Computed values

gallium nitride, technetium replacing gallium, charge +1, spin 1/2, about Cs symmetry, nucleus: Tc with 4 N at 1.92 to 2.01 Å, part of the defect and with the most spin
functional: HSE
remark: transition-metal guests' couplings missed their lab check; the orbital term is left out, and may be large
isotropic ⁹⁹Tc hyperfine coupling a: -266 MHz
axial ⁹⁹Tc hyperfine coupling b (A∥ = a + 2b): 123 MHz